formula	symmetry	case	method	remark	result
Hf<sub>3</sub>ZrS<sub>7</sub>Se	#6	neutral vacant S site (VS) (site 4 of 7), supercell size: 24 atoms	MS1	doubtful: the moment doesn't fit the electron count, so bands are partly filled on this k-mesh	net spin magnetization integrated over the cell 1.691 μ_B; maximum atom-resolved spin moment 0.250 μ_B
Co<sub>2</sub>Al<sub>5</sub>	#194	As-for-Co substitution (AsCo) (12-fold site), 1 of 8 replaced	r²SCAN	-	electronic density of states near the Fermi level (within about 0.4 eV) 0.283 states/eV per atom